Calculated properties

Formula; Symmetry; Case; Functional; Remark; Result
InGaTeS; Pm; -; LDA; doubtful: it includes the strain energy of another functional's geometry; energy of formation -0.40 eV/atom
Pt7Ag; Fm-3m; -; LDA; -; density of states within about 0.4 eV of the Fermi level 1.201 states/eV per atom
Sc9Ga3O2; P-3m1; neutral V_Sc defect (14-fold site), 28-atom supercell, referenced to the pure elements; PBEsol; -; defect formation energy 1.44 eV
MgCdZnO3; C2/m; In substituting for Cd, 12.5% In; HSE06; -; "calculated widest gap near the Fermi level 1.845 eV; calculated gap between filled and empty levels 0.000 eV"
MnFePd2Ni4; Pmm2; neutral Pd_Fe defect, supercell size: 32 atoms; PBEsol; -; "density of states within about 0.4 eV of the Fermi level 1.037 states/eV per atom; spin polarisation near the Fermi level -18.63 %; net spin moment of the cell 34.8 μB; largest spin moment on one atom 3.362 μB"
Mg3La3PdIn2; -; (10-10) film, about 13 Å thick (on the ordered crystal's own axes); MS0; -; calculated band gap 0.00 eV
WPt4Cu3; I4/mmm; (100) surface, t_film = 7.8 Å; r2SCAN; -; work function 5.14 eV
MgCd4S3Te2; I-4m2; (100) surface, t_film = 6.5 Å; r2SCAN; -; calculated band gap 1.62 eV
AgCu9; C2/m; (100) surface, t_film = 16.2 Å; r2SCAN+D4; -; work function 4.24 eV
SrV3O8; C2/m; (100) surface, t_film = 12.9 Å; r2SCAN+rVV10; -; largest spin moment on one atom 0.772 μB
CaAuBi2; P4/nmm; (101) surface, t_film = 12.6 Å; r2SCAN; -; density of states within about 0.2 eV of the Fermi level 0.357 states/eV per atom
K2LaO6I; Fm-3m; -; r2SCAN; -; lattice constant a 8.495 Å
ordered CdS0.2Te0.8; Imm2; (100) surface, t_film = 6.7 Å; HSE06; -; calculated band gap 2.31 eV
U2SbAsSe2; P21/m; (010) surface, t_film = 4.0 Å; LDA; doubtful: it includes the strain energy of another functional's geometry; surface energy 1.01 J/m2
CoGaB2O6; R-3; neutral V_O defect, supercell size: 40 atoms; HSE06; -; "calculated gap between filled and empty levels 0.895 eV; net spin moment of the cell 14 μB; largest spin moment on one atom 3.227 μB"
hexagonal GeSb4Te7; P-3m1; Ti substituting for Ge, 1 in 4; rVV10; doubtful: the moment doesn't fit the electron count, so bands are partly filled on this k-mesh; "net spin moment of the cell 1.771 μB; largest spin moment on one atom 1.165 μB"